Computed values

Within MACE-MPA-0 (machine-learned potential), orthorhombic Co-Pd-Ni compound Co2Pd6Ni in #69 (+1.5% (001) biaxial strain) is found to have an energy relative to the unstrained cell of 3.671 meV/atom and a mean in-plane stress, positive in tension of 2.660 GPa. Within DFT-HSE06, orthorhombic magnesium cadmium mercury selenide MgCdHgSe3 in #20 is found to have a calculated smallest direct gap of 1.504 eV. CsCl-type cobalt monosilicide in #221 (-1.5% (001) biaxial strain) was studied in r2SCAN-L, where its density of states within about 0.2 eV of the Fermi level equals 0.539 states/eV per atom, its mean Fermi velocity equals 3.074 10⁵ m/s, its spin polarisation near the Fermi level equals -49.85 %, its largest spin moment on one atom equals 0.688 μB and its mean in-plane stress, positive in tension equals 0.295 GPa. hexagonal La-Zn-Pb compound LaZnPb in #186 was studied in MN12-SX, where its density of states within about 0.2 eV of the Fermi level equals 0.496 states/eV per atom. Within MACE-MPA-0 (machine-learned potential), trigonal lutetium aluminum silicide LuAlSi2 in #164 is found to have a formation energy of -0.40 eV per atom. tetragonal Ti-Pt-Cu compound TiPt9Cu2 in #139 (I4/mmm ordered phase, 56% dissimilar pairs) was studied in EAM (force field), where its energy relative to the P4/mmm order equals -2.559 meV/atom. Within DFT-HSE06, trigonal KAg3ZnC6N6 in #149 (lattice fixed to that of KAg3CdC6N6) is found to have a calculated smallest direct gap of 4.116 eV. rhombohedral Ba-Ag-Au-Bi compound Ba4AgAu2Bi in #160 (R3m ordered phase, 25% dissimilar pairs) was studied in PET-OMat-S (machine-learned potential), where its formation energy equals -0.65 eV per atom. Within DFT-r2SCAN, monoclinic aluminum titanium oxide Al2Ti2O7 in #15 (at a pressure of 12 GPa) is found to have a mean electron effective mass of 1.99 electron masses. Within DFT-PBEsol, rhombohedral Ir-Co-Ni compound IrCo4Ni2 in #160 (-1% (0001) biaxial strain) is found to have a density of states within about 0.2 eV of the Fermi level of 1.201 states/eV per atom, a spin polarisation near the Fermi level of -42.15 %, a largest spin moment on one atom of 1.667 μB, an energy relative to the unstrained cell of 4.274 meV/atom and a mean in-plane stress, positive in tension of -5.980 GPa. orthorhombic Fe-Pd-Ni compound Fe2PdNi5 in #55 was studied in DFT-PBEsol, where its lattice constant a equals 5.043 Å, its lattice constant b equals 10.07 Å, its lattice constant c equals 3.533 Å, its density equals 9.468 g/cm³, its mean distance to the nearest neighbour equals 2.449 Å and its shortest distance from Fe to its first shell of neighbours equals 2.426 Å. Cs2LiSbCl6 in Fm-3m was studied in DFT-r2SCAN, where its Poisson's ratio (Hill average) equals 0.272, its longitudinal speed of sound in a polycrystal equals 3.420 km/s, its transverse speed of sound in a polycrystal equals 1.914 km/s and its elastic Debye temperature equals 206.3 K. tetragonal Pt-Pd-Ag-Ga compound PtPdAgGa in #99 was studied in DFT-HSE06, where its volume equals 15.4 Å³ per atom. Within BEEF-vdW, rhombohedral nickel cobalt germanide NiCo4Ge2 in #166 is found to have a net magnetic moment of 0.30 μB per atom. Within DFT-PBEsol, orthorhombic niobium nickel silicide NbNiSi3 in #65 (uniaxial [001] strain of +0.8%) is found to have a calculated band gap of 0.00 eV. hexagonal InGeSb in #186 was studied in MACE-MPA-0 (machine-learned potential), where its lowest optical phonon at the zone centre (negative if imaginary) equals 39.96 cm⁻¹.